DFT results

crystal & symmetry & case & functional & calculated blueshift of the optical absorption onset from the electronic band gap [eV] & n(270 nm) & birefringence (λ = 270 nm) \\
\hline
Sr2V3O9 & Cc & gap: HSE06, wavelength: 270, thickness: 500 & an independent-particle absorption spectrum (r2SCAN+U, shifted to HSE06's gap) & 0.92 & 2.38 & 0.253 \\